First-principles data

crystal & symmetry & method & enthalpy of mixing ΔH$_{mix}$ from the Pmm2 end members MgGeCS and MgGeCSe [meV per atom] \\
\hline
orthorhombic ordered MgGeCSe$_{0.5}$S$_{0.5}$ & Fmm2 & PBEsol & 2.754 \\